{"compound": "NiAl", "space_group": "Pm-3m, #221", "system": "vacancy-mediated migration of gallium, Ni-substitutional, in a pair with V_Ni, rich limits at Δμi = 0 or zero vacancy formation energy, whichever is reached first, without other compounds", "method": "PBEsol on r2SCAN geometries", "remark": "the same calculation in r2SCAN missed its lab check; an upper bound; diffusion in real samples may be far faster", "activation energy for diffusion including vacancy formation in the nickel-rich limit [eV]": 3.76, "activation energy for diffusion including vacancy formation in the aluminum-rich limit [eV]": 2.64}
{"compound": "Al₃Sc", "space_group": "Pm-3m, #221", "system": "vacancy-mediated migration of silicon, Al-substitutional, in a pair with V_Al, rich limits at Δμi = 0 or zero vacancy formation energy, whichever is reached first, without other compounds", "method": "RPBE on r2SCAN geometries", "remark": "the same calculation in r2SCAN missed its lab check; diffusion in real samples may be far faster", "activation energy for diffusion including vacancy formation in the aluminum-rich limit [eV]": 2.19, "activation energy for diffusion including vacancy formation in the scandium-rich limit [eV]": 1.60}